Computed values

Ta3Mo5 in Imm2, at 4 GPa | vdW-DF2 | average DOS within approximately ±0.2 eV of the Fermi level: 0.492 states/eV per atom
MgCd4S3Te2 in R3m | PET-OMat-S (machine-learned potential) (remark: without LO-TO splitting) | highest optical phonon frequency at Γ: 288 1/cm
MnRhTe in F-43m | DFT-LDA | magnetization M: 1.33 Bohr magnetons per atom
Fe3Co2Pt in P-3m1 | MACE-MPA-0 (machine-learned potential) | ΔEf: -0.06 eV per atom
RuZr2N in Immm, in the TiZr2N lattice | AM05 | calculated electronic band gap: 0.00 eV
HfZrI4Cl2 in C2 | OFR2 (remark: doubtful) | average DOS within approximately ±0.2 eV of the Fermi level: 0.416 states/eV per atom
Co2PtNi in Amm2 | DFT (PBEsol) | ΔEf: -0.07 eV per atom
BaCaMo2O8 in I-4 | SevenNet-l3i5 (machine-learned potential) | elastic stiffness constant C44: 17.63 GPa | Poisson's ratio (Voigt–Reuss–Hill average): 0.344 | vL (polycrystal): 4.519 km s⁻¹ | vt (polycrystal): 2.206 km s⁻¹ | elastic-constant Debye temperature TD: 295.4 K
CoFe3Ni4 in P4/mmm | PET-OMat-S (machine-learned potential) | mean atomic volume: 11.1 Å^3/atom
Sc2TaCo in Imm2, +1% biaxial strain in the (010) plane | DFT (PBEsol) | mean atomic volume: 17.9 Å^3/atom
Pd2Pt2Ni7 in C2/m, on the lattice of Co2Pt2Ni7 | r2SCAN meta-GGA | calculated electronic band gap: 0.00 eV
NaCuSe in P63/mmc | vdW-DF3-opt2 | elastic stiffness constant C44: 14.29 GPa | Poisson's ratio (Voigt–Reuss–Hill average): 0.277 | vL (polycrystal): 3.990 km s⁻¹ | vt (polycrystal): 2.217 km s⁻¹ | elastic-constant Debye temperature TD: 271.6 K